DFT results

compound	space group	method	result
NNb2S2	P-3m1, No. 164	r²SCAN	√⟨v_F²⟩ 5.34 10⁵ m/s; r2SCAN Drude plasma frequency averaged in the layer plane 4.75 eV
Ir2Lu4Sb3	P-3m1, No. 164	r²SCAN	√⟨v_F²⟩ 3.66 10⁵ m/s; plasma frequency anisotropy ω_p,mid/ω_p,min 1.6
B2 AlSc	-	r²SCAN	√⟨v_F²⟩ 5.25 10⁵ m/s
SeTa2	P4/nmm, No. 129	r²SCAN	√⟨v_F²⟩ 2.89 10⁵ m/s; r2SCAN Drude plasma frequency averaged in the layer plane 3.00 eV
inverse Heusler Fe2GeRu	-	r²SCAN	√⟨v_F²⟩ 4.53 10⁵ m/s; majority-spin plasma frequency squared minus minority-spin plasma frequency squared 9.1 eV²
H3Hf2Nb3	P4/nmm, No. 129	r²SCAN	√⟨v_F²⟩ 4.26 10⁵ m/s; plasma frequency anisotropy ω_p,mid/ω_p,min 2.8
BC2Sc2	I4/mmm, No. 139	r²SCAN	√⟨v_F²⟩ 4.49 10⁵ m/s; plasma frequency anisotropy ω_p,mid/ω_p,min 1.0
SrSnP	P4/nmm	r²SCAN	√⟨v_F²⟩ 8.14 10⁵ m/s; largest minus smallest plasma energy calculated with r2SCAN 3.04 eV
AlHMn2	I-4m2, No. 119	r²SCAN	√⟨v_F²⟩ 2.65 10⁵ m/s; majority-spin plasma frequency squared minus minority-spin plasma frequency squared 0.0 eV²
B2Ir2Nb	Cc, No. 9	r²SCAN	√⟨v_F²⟩ 2.54 10⁵ m/s
Li5Al6H4	R-3m	r2SCAN+rVV10	√⟨v_F²⟩ 9.81 10⁵ m/s; lowest plasma frequency ω_p along any direction 0.37 eV; ρλ product 17.0 10⁻¹⁶ Ω m²; resistivity times electron mean free path along the axis where the product is smallest 11.4 10⁻¹⁶ Ω m²; largest principal value of the plasma frequency tensor 6.94 eV; ħω_p,max − ħω_p,min 6.57 eV
GeIrSc	Ima2, No. 46	r²SCAN	√⟨v_F²⟩ 4.24 10⁵ m/s
AlTi4N3	P63/mmc	r²SCAN	√⟨v_F²⟩ 2.99 10⁵ m/s
Al11Re2W2	P-1, No. 2	r²SCAN	√⟨v_F²⟩ 4.08 10⁵ m/s
ScMo2B4	Immm	r²SCAN	√⟨v_F²⟩ 5.94 10⁵ m/s
GaZr2	P63/mmc, No. 194	r²SCAN	√⟨v_F²⟩ 3.75 10⁵ m/s
PdPtTe2	R3m	r²SCAN	√⟨v_F²⟩ 8.58 10⁵ m/s; r2SCAN Drude plasma frequency averaged in the layer plane 6.83 eV
PPbSi	P-3m1, No. 164	r²SCAN	√⟨v_F²⟩ 8.78 10⁵ m/s; largest minus smallest plasma energy calculated with r2SCAN 3.68 eV
Mn3NSn antiperovskite	-	r²SCAN	√⟨v_F²⟩ 3.65 10⁵ m/s
P3Pd3Sr2	Immm, No. 71	r²SCAN	√⟨v_F²⟩ 5.24 10⁵ m/s; plasma frequency anisotropy ω_p,mid/ω_p,min 1.8
FeNbRu2	P4/mmm, No. 123	r²SCAN	√⟨v_F²⟩ 4.96 10⁵ m/s
InLaMg3Ni	Cmcm, No. 63	r²SCAN	√⟨v_F²⟩ 4.23 10⁵ m/s; ω_p,max/ω_p,min 1.63
Ru6Sb3Ti5	R3m, No. 160	r²SCAN	√⟨v_F²⟩ 2.01 10⁵ m/s
NiSc	Cmcm, No. 63	r²SCAN	√⟨v_F²⟩ 4.22 10⁵ m/s; plasma frequency anisotropy ω_p,mid/ω_p,min 1.5